Simulation summary

With r2SCAN+rVV10, we obtain for a Ga atom (in C4H10Ga; bonded to 2 C, and to 2 O of the surface) of reacted GaEt3 (split into C4H10Ga (on O) and C2H5 (on Ga)) on bare amorphous InGaZnO4 (coverage 0.86 per nm²) (remark: one small patch, and a learned potential made the glass; other products may be lower) a distance from Ga to its nearest bonded C neighbour of 1.96 Å, a d_max(Ga–C) of 1.99 Å, a smallest r(Ga–O) to a substrate atom of 1.93 Å, a distance from Ga to the farthest surface O atom bonded to it of 2.01 Å and a vertical distance above the highest heavy atom of the adsorbate-free surface of 0.1 Å.